formula & space group & functional & SOC-corrected cohesive energy [eV atom⁻¹] \\
\hline
rhombohedral HfTa(PO$_{4}$)$_{3}$ & R3c, rhombohedral & r2SCAN & 6.26 \\
monoclinic Na$_{3}$LiHf$_{2}$O$_{6}$ & C2/m, monoclinic & r2SCAN & 5.71 \\
monoclinic Rb$_{4}$PtO$_{4}$ & C2/m, monoclinic & r2SCAN & 3.40 \\
tetragonal Na$_{3}$WH$_{8}$ & I$\bar{4}$2m, tetragonal & r2SCAN & 2.68 \\